DFT results

## the gas-phase protolysis GeCl(NH2)3 + NH3 → Ge(NH2)4 + HCl
ωB97X-D3(BJ) results
r(Ge–N) for the bond formed in the first product: 1.83 Å
Mayer bond order of the new Ge-N bond in the first product: 1.11
Hirshfeld partial charge on the Ge atom of the first product: 0.53 e
newly formed H–Cl bond distance in product 2: 1.28 Å
BO_Mayer(H–Cl) of the new bond in product 2: 0.99

## the second intermediate in the aqueous cleavage of the Ge-N bond of GeF3-NHGe(OH)3 (a cluster model of the oxidised surface of a nitride of Ge) by OH⁻, 3 further explicit waters, etchant at 1 mol/L, associative path; at this point: adduct
B3LYP-D4/C-PCM results
internuclear distance of the scissile Ge–N bond to the leaving group: 1.842 Å
new Ge–O bond length: 1.801 Å
bond angle between the newly attached and departing groups: 121 deg